DFT results

Q: What does DD-RSH-CAM give for a La-for-Al substitution in cubic ordered Ga$_{0.75}$Al$_{0.25}$P (P-43m) (ordered phase of the alloy)?
A: The highest stable charge q is 1 e and the lower end of the stable charge-state range is 0.00 e.

Q: What does HSE give for B on Al's site next to Zr on Al's site in wurtzite AlN (P63mc) (charge -1, spin 1, about Cs symmetry, nucleus: N with 3 Al at 1.83 to 1.85 Å and 1 Zr at 2.40 Å, 2.4 Å from the atom with the most spin) (remark: sensitive to the k-mesh)?
A: The ¹⁴N principal hyperfine coupling constant (smallest in magnitude) is 1.36 MHz, the ¹⁴N A-tensor eigenvalue of intermediate magnitude is 3.56 MHz, the ¹⁴N hyperfine A-tensor eigenvalue with the largest absolute value is 4.19 MHz and the core-polarization contribution to the ¹⁴N isotropic hyperfine coupling constant is -0.63 MHz.

Q: What does HSE give for a Pd interstitial defect in hexagonal CdSe (remark: a lower state may be missing; this method missed its lab check on levels)?
A: The FWHM at 300 K of the luminescence from electron capture by a centre of charge +1 is 0.31 eV.

Task: estimate the PBEsol at r2SCAN's lattice result for a C-on-Si antisite paired with a P-for-Si substitution in zinc-blende SiC (3C polytype, charge +1, Cs symmetry, local vibrational mode: the 2nd highest of 6, mostly of atoms other than the defect's C and P, in a phonon gap) (remark: its lab check passed, but had no case like this).
Answer: ω$_{harm}$ 715 1/cm

Task: estimate the PBEsol ΔSCF on r2SCAN+rVV10 geometries result for a surface C atom (bonded to H and 3 C; 0.1 Å above the adsorbate-free surface's top heavy atom) beside reacted SiH4 (split into SiH3 (on C) and H (on C)) on bare diamond(100), with symmetric dimers (2×1) (at a coverage of 0.99/nm²) (remark: its lab check passed, but had no case like this; other products may be lower).
Answer: binding energy E$_b$ of the carbon 1s level with respect to the vacuum level of the surface without adsorbates (calibrated to one measured line) 290.59 eV and C 1s CLS relative to the substrate component -0.47 eV

Q: What does r2SCAN on r2SCAN+rVV10 geometries give for a surface Hf atom (bonded to 4 O and 2 F, and to N of the adsorbate; 0.9 Å below the adsorbate-free surface's top heavy atom) beside intact adsorbed SiMe3(NMe2) on HfO$_2$(001) (monoclinic, fluorinated, bridging F: 7.6 nm⁻²) (at a coverage of 0.95/nm²) (remark: one of several forms of this termination; the surface is metastable, as it has a lower form)?
A: The Hf Bader charge (ground state) is 2.66 e and the net Bader charge of the core-ionized hafnium atom, core-hole charge included is 2.79 e.

Task: estimate the r²SCAN result for Au on Hf's site in HfZrO4 (Pc) (net spin 0 μB at charge +1 and 1 μB at charge 0) (remark: such values missed their lab check).
Answer: FWHM at 0 K of the luminescence from electron capture by a centre of charge +1 0.55 eV

Q: What does rev-vdW-DF2 give for AlCl adlayer on the Al-terminated Ni$_2$Al$_3$ (10-11) facet (surface cell area 1.21 nm²) (remark: not checked against measurements)?
A: The average adsorption energy per adsorbate at a coverage of 0.8 nm⁻² (negative if bound) is -2.21 eV, the average adsorption energy per adsorbate at a coverage of 5.8 nm⁻² (negative if bound) is -2.09 eV, the average adsorption energy per adsorbate at a coverage of 8.3 nm⁻² (negative if bound) is -1.98 eV and the average adsorption energy per adsorbate at a coverage of 9.9 nm⁻² (negative if bound) is -1.87 eV.

Q: What does r²SCAN give for the 90 O atoms in amorphous In-Ga-Zn oxide (In:Ga:Zn = 2:1:3) (defect-free, quenched sample 7) (remark: not checked against measurements; a learned potential made the glass)?
A: The average initial-state O 1s binding energy shift of the 6 atoms bonded to 1 Ga and 2 Zn, relative to the average over all O atoms is -0.21 eV, the average initial-state O 1s binding energy shift of the 3 atoms bonded to 2 In and 1 Ga, relative to the average over all O atoms is -0.25 eV, the average initial-state O 1s XPS chemical shift from the overall mean binding energy for the 8 atoms coordinated to 2 In, 1 Ga and 1 Zn is 0.12 eV, the average initial-state O 1s binding energy shift of the 5 atoms bonded to 2 In and 1 Zn, relative to the average over all O atoms is -0.27 eV, the average initial-state O 1s binding energy shift of the 13 atoms bonded to 2 In and 2 Zn, relative to the average over all O atoms is 0.12 eV and the average initial-state O 1s binding energy shift of the 6 atoms bonded to 3 In and 1 Zn, relative to the average over all O atoms is -0.08 eV.

Q: What does LAK on r2SCAN geometries give for a Ga atom (bonded to 4 O; 1.98 Å from the defect) at an O vacancy (charge +2; the missing O was bonded to 3 Ga; nearest metals Ga at 2.0 Å, Ga at 2.2 Å, Ga at 2.3 Å, Ga at 3.2 Å and In at 3.5 Å) in In-Ga-O in the amorphous phase (In:Ga at. ratio 1:1) (remark: such values missed their lab check; a learned potential made the glass)?
A: The ⁷¹Ga quadrupolar coupling constant C_Q is 29.4 MHz.

Task: estimate the RPBE result for an As-for-N substitution paired with a vacant N site in θ-TaN (ground-state configuration along the migration path) (remark: a rival form or path lies close; a doubtful electronic state; not checked against measurements).
Answer: algebraically smallest eigenvalue of P$_{ij}$, the elastic dipole tensor (positive if the crystal expands) 28.6 eV, middle principal value of the elastic dipole tensor P$_{ij}$ (positive = expands the crystal) 28.6 eV and highest principal component of the elastic dipole tensor, P$_{max}$ (positive for expansion of the host) 29.9 eV

Task: estimate the HSE06-D3(BJ)//r2SCAN+rVV10 result for the etch step (*N)3Si(NH2) + HF(g) + HF(g) → (*N)3SiF + HF(g) + NH3(g) (HF replacing NH2, with a second HF as the proton's relay) on non-crystalline Si$_3$N$_4$ with surface concentrations [NH$_2$] = 4.3 nm⁻² and [NH] = 4.3 nm⁻² (Si site, reactant r(Si-N) = 1.72, 1.75, 1.77, 1.77 Å, rupture of the 1.72 Å bond, A$_{cell}$ = 1.16 nm²) (remark: r2SCAN+rVV10 missed its lab check on barriers; a higher saddle may lie on the way; its edge-sharing tetrahedra may be unusually reactive; one patch of a glass that a learned potential made; one site of one small amorphous model; the saddle covers only a later part of the step; the surface is metastable, as it has a lower form).
Answer: energy of the transition state with respect to the infinitely separated reactants -0.56 eV